Task: estimate the HSE result for the C(i)-Mg(Si) complex in 4H-SiC (4H polytype, charge -1, spin 1/2, on the quasi-cubic site of Si, about Cs symmetry, nucleus: C with 4 Si at 1.88 to 1.91 Å, 2.7 Å from the atom with the most spin, mean of 2 alike).
Answer: ¹³C isotropic hyperfine parameter a_iso 52.1 MHz, ¹³C anisotropic hyperfine parameter b (A∥ = a + 2b) 4.51 MHz, site spin magnetisation (Voronoi-cell integration) 0.048 electrons, spin-up minus spin-down s occupation in the atom's PAW sphere 0.008 electrons and Np↑ − Np↓ in the atom's PAW sphere 0.025 electrons

Task: estimate the DD-PBE0 on HSE06 geometries result for the point defect Hg(C) in C (Fd-3m) (charge -1, spin 1/2, about C3v symmetry, nucleus: C with 4 C at 1.49 to 1.57 Å, 1.49 Å from the atom with the most spin, mean of 3 alike).
Answer: ¹³C isotropic hyperfine parameter a_iso -18.0 MHz, ¹³C anisotropic hyperfine parameter b (A∥ = a + 2b) -0.83 MHz and site spin magnetisation (Voronoi-cell integration) -0.001 electrons

Task: estimate the HSE result for the Zr(Hf)-C(O) complex in monoclinic HfO2 (P2_1/c) (charge -1, spin 1/2, on the O site with 4 Hf at a mean 2.20 Å, about C1 symmetry, nucleus: C with 3 Hf at 2.15 to 2.27 Å and 1 Zr at 2.18 Å, part of the defect and with the most spin) (remark: this charge is never the stable one).
Answer: ¹³C isotropic hyperfine parameter a_iso 21.1 MHz, ¹³C anisotropic hyperfine parameter b (A∥ = a + 2b) 58.7 MHz, site spin magnetisation (Voronoi-cell integration) 0.697 electrons, spin-up minus spin-down s occupation in the atom's PAW sphere 0.015 electrons and Np↑ − Np↓ in the atom's PAW sphere 0.340 electrons